Computed values

When a surface Hf atom (bonded to 7 O; 1.8 Å below the adsorbate-free surface's top heavy atom) beside reacted CF3COOH (split into C2F3O2 (on Hf) and H (on O)) on hydroxylated monoclinic HfO2 (-111) facet with 2.3 terminal OH and 2.3 μ-OH groups per nm² (0.76 nm⁻² coverage) is calculated with r2SCAN+rVV10 (remark: other products may be lower), the length of the shortest hafnium–oxygen bond is 2.06 Å and the maximum bond distance r_max(Hf–O) is 2.27 Å.